DFT results

We ran a collision-limit estimate on CCSD(T)//PBE0-D3(BJ) on the gas-phase reaction MoCl5(SMe2) → MoCl5 + Me2S (remark: not checked against measurements) and found that its common logarithm of an upper bound on the high-pressure-limit rate constant in s⁻¹ at 200 °C is 9.1, its common logarithm of an upper bound on the high-pressure-limit rate constant in s⁻¹ at 300 °C is 10.7 and its common logarithm of an upper bound on the high-pressure-limit rate constant in s⁻¹ at 400 °C is 11.8.
When polar orthorhombic (Pca21) ZrO2 with Ge on 12.5% of the cation sites, with the dopants clustered on neighbouring sites (stress-free, Zr28Ge4O64 cell, lowest unconstrained path found for polarization reversal in 32 formula units) is calculated with HSE06 on r²SCAN+rVV10 geometries (remark: not checked against measurements), the ferroelectric switching barrier is 5.3 meV per formula unit.
When the reaction La* + 3 F* + H2O(g) → La vacancy + LaF2(OH)(g) + HF(g) at a top La atom (originally bonded to 9 F) on LaF3 (0001) surface (cell area 1.33 nm²) is calculated with rev-vdW-DF2//r²SCAN+rVV10 (remark: r2SCAN+rVV10 missed its lab check on which materials etch), the total reaction energy per atom removed is 6.00 eV.
We ran RPBE//rev-vdW-DF2 on Me-amd* + BH2* formation from BH2N(C(CH3)(NCH3))(CH3)* on a (111)-oriented Ni surface (Me-amd: N,N'-dimethylacetamidinate) and found that its intrinsic activation energy of the surface step, from the adsorbed reactant is 0.82 eV and its saddle-point energy with respect to the gaseous reactant is 0.31 eV.
We ran PBE0-D3(BJ) on r²SCAN+rVV10 geometries on the reaction Si-C + HF → Si-F + H-C of one molecule with one Si-C bond in SiOCN (amorphous, 11 at% H, model formula Si40O40N18C10H14) (attack at the Si of one SiO3C1 unit, 1.98 Å bond picked for low final-state energy, leaving C attached to 2 H and 2 Si at 101°, 102° and 140° to this bond) (remark: not checked against measurements; the glass is a bond-switching model) and found that its initial-state energy (molecule next to the bond) referenced to the free gas and the bare glass is -0.48 eV.
When the removal of one surface atom as GeBr(g) on initially bare Si0.5Ge0.5(100), with buckled dimers (p(2×2)), after adsorbing 8.2 Br per nm² (cell area 1.23 nm²) is calculated with rev-vdW-DF2//r²SCAN+rVV10 (remark: not checked against measurements; a rebuilt layer, which a real surface needn't reach; an upper bound; one random arrangement of the alloy), the removal energy at the easiest site found, with any ligands taken from the surface is 3.17 eV.
When gaseous SiHClBr2 (name: dibromochlorosilane) is calculated with B2GP-PLYP-D3(BJ)//ωB97X-D3(BJ), the vertical ionisation energy (VIE) is 10.85 eV and the adiabatic ionization energy is 10.36 eV.
When molybdenum (space group Im-3m) (under [221] uniaxial tensile stress) is calculated with r²SCAN (remark: past the first instability in r2SCAN), the min. Mo-Mo distance at max. stress (neighbors defined at zero strain) is 2.64 angstrom and the length of the longest original Mo–Mo bond at the stress maximum is 3.41 angstrom.
When C on the Al site next to a vacant O site in sapphire (aluminum(III) oxide) (charge +1, atom: O with 1 C at 1.34 Å and 2 Al at 1.96 to 2.24 Å, 1.3 Å from the defect) is calculated with r²SCAN ΔSCF (remark: such values missed their lab check), the O 1s binding energy shift with respect to the pristine bulk is 1.97 eV, the O 1s initial-state CLS vs. defect-free bulk is 2.37 eV and the final-state contribution to the O 1s core-level shift relative to the perfect crystal is -0.40 eV.
We ran LAK ΔSCF on r²SCAN geometries on a Ti atom (bonded to 1 O at 2.05 Å and 5 N at 2.07 to 2.23 Å; in the electrode's outer plane) in a stack of MIM structure with a monoclinic HfO2(010) dielectric and TiN(001) electrodes (remark: atoms' shifts narrowly missed their lab check; one small model of the interface; the stack has a lower, rebuilt form) and found that its titanium 2p3/2 photoelectron binding energy Eb below the Fermi level, calibrated to one experimental reference line is 455.52 eV and its Ti 2p BE shift vs. the electrode-interior average is 0.56 eV.
We ran r²SCAN on an In atom (bonded to 5 O; 3.89 Å from the defect) at an O vacancy (charge 0; the missing O was bonded to 2 In, 1 Ga and 1 Zn; nearest metals Ga at 1.6 Å, In at 1.9 Å, Zn at 2.0 Å, In at 2.3 Å and In at 3.6 Å) in amorphous InGaZnO4 cooled from the melt at 270 K/ps (remark: not checked against measurements; a learned potential made the glass; with the core hole its sign may differ) and found that its initial-state In 1s core-level shift (CLS) from the mean In binding energy in the defect-free film is -0.13 eV and its initial-state In 1s core-level shift (CLS) from the same atom's binding energy in the pristine structure is -0.07 eV.
When the post-reactive complex for AlF3 + Al(C2H5)3 → Al(C2H5)F2 + Al(C2H5)2F (ligand exchange, gas phase) (spin multiplicity 1) is calculated with PBE0-D3(BJ)//ωB97X-D3(BJ) (remark: not checked against measurements), the 298 K enthalpy referenced to the isolated reactants is -224.6 kJ/mol.
When the gas-phase dissociative ionization e⁻ + NHtBu → tBu + NH⁺ + 2 e⁻ (parent molecule: tert-butylaminyl radical) is calculated with PBE0-D3(BJ)//ωB97X-D3(BJ) (remark: not checked against measurements; a ground state's spin is unsure), the thermochemical threshold Eth(0 K) is 16.90 eV.
We ran ωB97M-V//ωB97X-D3(BJ) on RuF(OH)⁺ formation from gas-phase RuF2(OH) (e⁻ + RuF2(OH) → RuF(OH)⁺ + F + 2e⁻) (remark: not checked against measurements; a ground state's spin is unsure) and found that its thermochemical threshold Eth(0 K) is 12.98 eV.
When the reaction Mo(cyclo[CCHCHCHCHCH])* → Mo* + cyclo[CCHCHCHCHCH]* on Si-terminated tetragonal MoSi2(112) is calculated with RPBE//rev-vdW-DF2 (remark: DFT didn't follow the whole path), the intrinsic activation energy of the surface step, from the adsorbed reactant is 1.71 eV.
When aqueous Si-C bond scission in Si(OH)3-CH3 (low-k OSG cluster model) by 2 HF (associative reaction path, 1 M etchant as a preformed complex, 3 added explicit waters) is calculated with B3LYP-D4/C-PCM (remark: this method missed its lab check), the Gibbs free energy rise ΔG (25 °C, between the two barrier-defining points of ωB97M-V) is 181.4 kJ/mol.